Calculated properties

rhombohedral AlGaPSb (R3m), -1% (0001) biaxial strain
functional: MACE-MPA-0 (machine-learned potential)
lowest optical phonon at the zone centre (negative if imaginary): 71.35 cm⁻¹

tetragonal Ag2ClF (P4/mmm)
functional: DFT-PBE
lowest optical phonon at the zone centre (negative if imaginary): -31.92 cm⁻¹
mean electronic relative permittivity: 4.628
long-wavelength refractive index (mean over directions): 2.151
birefringence (extraordinary less ordinary index): 0.067

trigonal NiPtGe3 (P3m1)
functional: SevenNet-0 (machine-learned potential)
lowest optical phonon at the zone centre (negative if imaginary): 30.97 cm⁻¹

hcp Li, applied [11-20]–[1-100] shear of +3.6%
functional: RPBE
lowest optical phonon at the zone centre (negative if imaginary): 116.3 cm⁻¹

rhombohedral FeBi2ScO6 (R3)
functional: SevenNet-0 (machine-learned potential)
lowest optical phonon at the zone centre (negative if imaginary): 74.81 cm⁻¹

trigonal Al6NiCo2 (P-3m1)
functional: SevenNet-0 (machine-learned potential)
lowest optical phonon at the zone centre (negative if imaginary): 100.7 cm⁻¹

orthorhombic AlSc3N4 (Cmmm), +2% axial strain in the [001] direction
functional: CHGNet 0.3.0 (machine-learned potential)
lowest optical phonon at the zone centre (negative if imaginary): -129.9 cm⁻¹

Li2MnO2 (P-3m1), +1% uniaxial strain along [0001]
functional: DFT-PBEsol
lowest optical phonon at the zone centre (negative if imaginary): 155.3 cm⁻¹

Mg3ZnO4 (Cmmm), -2.4% uniaxial strain along [010]
functional: DFT-PBE
lowest optical phonon at the zone centre (negative if imaginary): 138.6 cm⁻¹

orthorhombic B3PAs2 (Imm2), +2.4% biaxial strain parallel to (100), zero out-of-plane strain
functional: GFN1-xTB (tight binding)
lowest optical phonon at the zone centre (negative if imaginary): 171.5 cm⁻¹

α-SnO
functional: DFT (LDA)
lowest optical phonon at the zone centre (negative if imaginary): 119.5 cm⁻¹

orthorhombic NbTiPb2O6 (Amm2)
functional: MACE-MPA-0 (machine-learned potential)
remark: doubtful: it relaxed to a cell whose proportions differ from the given one's by over 8%
lowest optical phonon at the zone centre (negative if imaginary): 40.64 cm⁻¹

CaZn2P2 (P-3m1), -3% biaxial strain in the (10-10) plane
functional: DFT-PBEsol
lowest optical phonon at the zone centre (negative if imaginary): 92.80 cm⁻¹

orthorhombic GaTlPAs (Pmm2), -0.75% (001) biaxial strain
functional: MACE-MPA-0 (machine-learned potential)
lowest optical phonon at the zone centre (negative if imaginary): 46.75 cm⁻¹

cubic Co4CuCdO8 (F-43m)
functional: CHGNet 0.3.0 (machine-learned potential)
lowest optical phonon at the zone centre (negative if imaginary): 85.33 cm⁻¹

hexagonal SnMgNa2 (P63/mmc)
functional: PBE+D3(BJ)
remark: doubtful: the cell isn't fully relaxed
lowest optical phonon at the zone centre (negative if imaginary): 79.79 cm⁻¹